Calculated properties

* TlSe-type GaInTe$_{2}$, (110) slab: r2SCAN ionization potential 4.43 eV